Calculations on self-diffusion of Ru along the hcp-Ru (11-24)/[1-100] symmetric tilt GB with PBEsol (remark: the same calculation in r2SCAN missed its lab check) yield a formation energy of a Ru vacancy, E_f^vac of 1.61 eV and an E^f_SIA (Ru) of 1.41 eV.